r2SCAN predicts that Pu2H4Se (space group R-3m) has an electron density of states mass of 3.2 m_e, an effective density of conduction states at 300 K of 1.5e+20 per cm³, a distance to the next conduction band of its spin of 0.44 eV, a hole mass of 7.3 m_e, a hole density of states mass of 17 m_e and an effective density of valence states at 300 K of 1.7e+21 per cm³.

r²SCAN+rVV10 gives La2RuSe (space group P4mm) an electrons per atom (filled shells, La 5d) of 2.0, a band centre from the Fermi level (filled shells, La 5d) of -2.54 eV, an electrons per atom (filled shells, La 4f) of 0.3, a band centre from the Fermi level (filled shells, La 4f) of -1.79 eV, an electrons per atom (filled shells, Ru 4d) of 7.4 and a band centre from the Fermi level (filled shells, Ru 4d) of -1.78 eV.

r²SCAN+U predicts that perovskite HoVO3 has a mean Bader charge (Ho) of 2.19 e, a mean Bader charge (V) of 1.93 e and a mean Bader charge (O) of -1.37 e.

r2SCAN gives RbMg(CO3)F (space group P-62m) an electrons per atom (filled shells, Rb 4p) of 6.0, a band centre from the valence band top (filled shells, Rb 4p) of -9.01 eV, an electrons per atom (filled shells, C 2p) of 1.4, a band centre from the valence band top (filled shells, C 2p) of -6.10 eV, an electrons per atom (filled shells, O 2p) of 4.9 and a band centre from the valence band top (filled shells, O 2p) of -3.28 eV.